Calculated properties

Within r2SCAN meta-GGA, Mo₂O₃(100) surface in Pbcn is found to have an E_vac − E_VBM of 4.28 eV.
BeSeO₄(100) surface in I4̄ was studied in r2SCAN meta-GGA, where its E_vac − E_VBM equals 9.18 eV.
Within r2SCAN meta-GGA, the (101) surface of GaTi4SbO12 in P2/m is found to have an E_vac − E_VBM of 7.93 eV.
The (101) surface of CuBS2 in C222 was studied in r2SCAN meta-GGA, where its E_vac − E_VBM equals 5.48 eV.
Within r2SCAN+rVV10, a (010)-oriented surface of bobierrite (Mg₃(PO₄)₂·8H₂O) is found to have an E_vac − E_VBM of 6.59 eV.
Within r2SCAN meta-GGA, the (10-14) surface of SrMg(CO3)2 in R-3 is found to have an E_vac − E_VBM of 6.32 eV.
The (001) surface of ZnPtS2 in P42/mmc was studied in r2SCAN meta-GGA, where its E_vac − E_VBM equals 5.24 eV.
tetradymite-type Sb₂Te₂Se(0001) surface was studied in r2SCAN+D4, where its E_vac − E_VBM equals 4.98 eV.
NiV₂Cl₆(001) surface in C2/m was studied in r2SCAN+U, where its E_vac − E_VBM equals 6.07 eV.
Within r2SCAN meta-GGA, a (001)-oriented surface of Li₂TaO₃(OH) in I4̄ is found to have an E_vac − E_VBM of 7.12 eV.
Within r2SCAN+U, La₂CuAlO₆(101̄4) surface in R3̄ is found to have an E_vac − E_VBM of 6.30 eV.
Within r2SCAN+U, CaNiO₂(101̄4) surface in R3̄m is found to have an E_vac − E_VBM of 4.28 eV.
Within r2SCAN meta-GGA, the (101) surface of BaHg2(AsO4)2 in P-1 is found to have an E_vac − E_VBM of 7.05 eV.
AcBiOTeS(001) surface in P4/nmm was studied in r2SCAN+rVV10, where its E_vac − E_VBM equals 5.24 eV.
Within r2SCAN meta-GGA, BeMoN₂(112̄0) surface in R3m is found to have an E_vac − E_VBM of 4.11 eV.
GeWO₄(010) surface in Pnna was studied in r2SCAN meta-GGA, where its E_vac − E_VBM equals 6.22 eV.
Zr₂TiO₆(101̄0) surface in P6̄2m was studied in r2SCAN meta-GGA, where its E_vac − E_VBM equals 8.04 eV.
NaCr₂OF₅(100) surface in Pmc2₁ was studied in r2SCAN+U, where its E_vac − E_VBM equals 7.86 eV.
Within r2SCAN meta-GGA, K₅Ag₈TbF₃₂(110) surface in P422 (remark: 4f levels left out) is found to have an E_vac − E_VBM of 8.14 eV.
Mn₂TeCl₂(100) surface in Ibam was studied in r2SCAN+rVV10, where its E_vac − E_VBM equals 6.10 eV.
LiSbF₆(011̄2) surface in R3̄ was studied in r2SCAN+rVV10, where its E_vac − E_VBM equals 10.87 eV.
Cs₄VS₄(110) surface in P4₂/nmc was studied in r2SCAN+rVV10, where its E_vac − E_VBM equals 2.12 eV.
GaSe(010) surface in Pmn2₁ was studied in r2SCAN+rVV10, where its E_vac − E_VBM equals 6.20 eV. Experimentally, GaSe (phase not stated) has an ionisation energy of 5.4 eV.
Cs₄SiTe₄(100) surface in P4̄3m was studied in r2SCAN meta-GGA, where its E_vac − E_VBM equals 3.55 eV.
Within r2SCAN+rVV10, SnTaO₂N(001) surface in P1̄ is found to have an E_vac − E_VBM of 4.98 eV.
The (010) surface of Tm2FeC4 in Ibam was studied in r2SCAN meta-GGA (remark: 4f levels left out), where its E_vac − E_VBM equals 2.49 eV.
Within r2SCAN meta-GGA, the (11-20) surface of ZnGaAlAs2Se in P3m1 is found to have an E_vac − E_VBM of 5.52 eV.
The (010) surface of TiVN2 in Pmmn was studied in r2SCAN meta-GGA, where its E_vac − E_VBM equals 3.15 eV.
The (100) surface of K2SrTc2O5F2 in P21/m was studied in r2SCAN meta-GGA, where its E_vac − E_VBM equals 2.94 eV.
Within r2SCAN+rVV10, MgSb₂S₄(110) surface in Pbam is found to have an E_vac − E_VBM of 5.82 eV.
Within r2SCAN meta-GGA, BiHfTaO₆(110) surface in Pna2₁ is found to have an E_vac − E_VBM of 5.91 eV.
Tl₂Cd₃Te₄(022̄1) surface in P3̄m1 was studied in r2SCAN+rVV10, where its E_vac − E_VBM equals 4.77 eV.